Calculations on neutral antisite aluminum on the platinum sublattice (AlPt) in rhombohedral Co2PtNiAl4 (space group R-3m, No. 166) (supercell size: 32 atoms) with r2SCAN yield an electronic DOS in a window of about ±0.4 eV centered on the Fermi energy of 0.257 states/eV per atom, a spin polarization near EF of 8.26 % and a largest on-site spin moment of 1.240 μ_B. Calculations on a nanosheet of monoclinic ordered In0.25Ga0.75Se (space group Cm, No. 8) (number of layers: 2) with rVV10 yield an effective mass of electrons of 0.13 m₀. Calculations on a neutral Co-on-Si antisite (3-fold site) in Co2Hf3Si4 (space group C2/m) (27-atom cell) with HSE06 yield an electronic DOS in a window of about ±0.4 eV centered on the Fermi energy of 0.367 states/eV per atom. Calculations on the (110) surface of LiVSi2O6 (space group C2/c) (12.5 Å film) with HISS yield a calculated VBM–CBM gap of 3.94 eV.